Computed values

Within r2SCAN+rVV10, the band of the Hf-N stretch of N bonded to two C and Hf (the highest in wavenumber of 3 such; one mode per cell) at the reacting site after the step O-H* + Hf(NEtMe)4 → O-Hf(NEtMe)3* + HNEtMe on amorphous SiO$_2$ with 4.1 OH/nm² (A$_{cell}$ = 1.5 nm²) (remark: one small patch, and a learned potential made the glass; the product may have lower forms) is found to have an average length of the stretching bonds of 2.000 Å, a Cartesian spring constant between the bonded atoms along the internuclear axis of 21.0 eV/Å² and a contribution of the assigned motion to the band of 35 %.
The band of the Si-N stretch of NH2 bonded to Hf and Si (4 modes per cell) at the reacting site after the step N-H* + Hf(OMe)4 → N-Hf(OMe)3* + MeOH on β-Si3N4(0001) with 6.0 NH2 and 6.0 NH per nm² (1.5 nm² cell) was studied in DFT-PBEsol (remark: the product may have lower forms), where its average length of the stretching bonds equals 1.754 Å.
Within DFT-PBEsol, the band of the O-H stretch of OH bonded to Ga (one mode per cell) at the reacting site before the step O-ZrCl3* + H2O → O-ZrCl2(OH)* + HCl (earlier: ZrCl4 binds at O-H and loses Cl as HCl) on amorphous InGaZnO$_4$ with 6.9 OH/nm² (A$_{cell}$ = 1.2 nm²) (remark: one small patch, and a learned potential made the glass; other bonds also changed, which the equation doesn't show) is found to have an average length of the stretching bonds of 0.973 Å.
The band of the O-H stretch of weakly hydrogen-bonded OH bonded to two Al (the higher in wavenumber of 2 such; one mode per cell) at the reacting site before the step O-SiMe3* + TiCl4 → O-TiCl3* + SiMe3Cl (earlier: SiMe3(NMe2) binds at O-H and loses NMe2 as HNMe2) on hydroxylated (0001) surface of α-Al$_2$O$_3$ at a bridging OH coverage of 15.3 nm⁻² (A$_{cell}$ = 1.4 nm²) was studied in rev-vdW-DF2, where its average length of the stretching bonds equals 0.966 Å.
Within DFT-PBEsol, the band of the O-H stretch of OH bonded to two Hf (2 modes per cell) at the reacting site after the step O-H* + O-HfCl3* → (O)2HfCl2* + HCl (earlier: HfCl4 binds at O-H and loses Cl as HCl) on amorphous HfO$_2$ with 6.7 OH/nm² (A$_{cell}$ = 1.2 nm²) (remark: one small patch, and a learned potential made the glass; the product may have lower forms) is found to have an average length of the stretching bonds of 0.974 Å.
Within r2SCAN+rVV10, the band of the C-C stretch of CH bonded to two C and Ru (mixed with the bend of CH bonded to two C and Ru; the 3rd highest in wavenumber of 3 such; one mode per cell) at the reacting site before the step C5H5* → C5H4* + H* (earlier: Cp is adsorbed alone) on bare Ru(0001) (1.0 nm² cell) is found to have an average length of the stretching bonds of 1.466 Å, a Cartesian spring constant between the bonded atoms along the internuclear axis of 21.6 eV/Å² and a contribution of the assigned motion to the band of 39 %.
Within DFT-PBEsol, the band of the Ge-H stretch of GeH bonded to three Si (one mode per cell) at the reacting site after the step H2O(g) → OH* + H* (at neighbouring atoms of two dimers in one row (bare Ge and bare Ge)) on clean 2×1-reconstructed Si(001) surface (A$_{cell}$ = 2.4 nm²) (remark: the product may have lower forms) is found to have an average length of the stretching bonds of 1.541 Å.